First-principles data

Q: What does DFT-HSE06 give for Cs<sub>2</sub>Pt<sub>3</sub>Te<sub>4</sub> (space group No. 69)?
A: The theoretical energy gap is 1.69 eV.

Q: What does DFT-r2SCAN give for Ca<sub>3</sub>PbCu<sub>4</sub>As<sub>4</sub>F<sub>4</sub> (space group No. 107) (remark: doubtful: the cell and its end members may not have kept one structure)?
A: The formation energy referenced to the P4/nmm phases of CaCuAsF and PbCuAsF is -5.916 meV atom⁻¹.

Q: What does SG4 give for substitutional As on the Sn site in Ni<sub>2</sub>AuSn (space group No. 139) (1 in 8) (remark: doubtful: it includes the strain energy of another functional's geometry)?
A: The energy of substitution is 0.61 eV.

Q: What does DFT-HSE06 give for the (001) surface plane of Al<sub>2</sub>V<sub>2</sub>O<sub>7</sub> (space group No. 15) (9.7 Å film)?
A: The theoretical energy gap is 2.64 eV.